When Th3P4-type Nd<sub>3</sub>Te<sub>4</sub> is calculated with r²SCAN+rVV10, the unscreened free-carrier plasma energy ħω_p is 2.43 eV, the lowest-energy plasmon is 15.43 eV, the solar absorptance α<sub>s</sub> (opaque) is 66 %, the luminous transmittance T<sub>lum</sub> for a 10 nm thin film is 45 % and the mean imaginary dielectric constant ε₂ due to interband transitions at wavelengths of 800 to 2500 nm is 5.6.

We ran DFT (r2SCAN) on orthorhombic Al1 Ge1 V1 in Fdd2 and found that its shear modulus is 95.2 GPa, its Young modulus is 225 GPa, its Poisson's ratio σ is 0.18, its mass density is 5.74 g/cc, its bulk modulus of elasticity is 118 GPa and its universal anisotropic index is 0.47.

When MnRh4 in I4/m is calculated with DFT (r2SCAN), the elastic stiffness C16 is -29.1 GPa.

When tetragonal C1 Cl15 Pa6 in I4mm is calculated with r²SCAN+rVV10, the atomic volume is 27 Å³ per atom.

We ran r²SCAN+SOC on orthorhombic Ni1 Pd1 in Cmcm and found that its Ni orbital magnetic moment (spin quantization axis along a) is 0.068 μB, its Pd orbital magnetic moment (spin quantization axis along a) is 0.037 μB, its m<sub>orb</sub>(Ni) for M ∥ c is 0.076 μB and its m<sub>orb</sub>(Pd) for M ∥ c is 0.028 μB.

We ran r²SCAN+rVV10 on monoclinic Pt1 Se6 Ta2 in C2/m and found that its lightness (L*) is 65, its CIELAB a* is 0.00, its CIELAB yellow-blue coordinate b* is -1 and its C* is 1.

We ran r²SCAN shifted to the HSE06 gap on orthorhombic Al1 Cu1 Mg14 O16 in Pmmm and found that its refractive index along the a axis at 589 nm is 1.73, its n (E ∥ b, λ = 589 nm) is 1.71 and its refractive index at 589 nm for light polarized along c is 1.72.

We ran DFT (r2SCAN) on Sc4Pd7Ga6 in Im-3m and found that its plasma energy ħω_p is 3.08 eV, its Fermi-surface rms average of v<sub>F</sub> is 3.73 ×10⁵ m/s and its ρ<sub>0</sub> × λ is 21.4 ×10⁻¹⁶ Ω m².